Task: estimate the rev-vdW-DF2//r2SCAN+rVV10 result for the etch step (*O)SiF3 + HF(g) + H2O(g) → *OH + H2O(g) + SiF4(g) (HF breaking the last Si-O back bond, with H2O as the proton's relay; once the site has reacted with 2 HF) on amorphous SiO2 surface bearing 1.4 free OH groups per square nanometer (surface Si with pre-reaction bonds to F of 1.56, 1.57 and 1.58 Å and to O of 1.59 Å, of which the 1.59 Å one breaks, lateral cell area 1.45 nm²) (remark: not checked against measurements; one patch of a glass that a learned potential made; one site of one small amorphous model; the surface is metastable, as it has a lower form).
Answer: overall reaction energy (isolated reactants to isolated products) -0.06 eV, reaction energy E_rxn (separated reactants to separated products, best of the sites sampled) -0.15 eV, ΔE (separated reactants → adsorbed products) -1.03 eV and energy required to desorb both gaseous products 0.96 eV

Task: estimate the B2GP-PLYP-D3(BJ)//ωB97X-D3(BJ) result for the gas-phase ion-pair formation e⁻ + MoO2EtCl → MoO2Et⁺ + Cl⁻ + e⁻ (remark: not checked against measurements).
Answer: 0 K thermochemical limit for the reaction 8.94 eV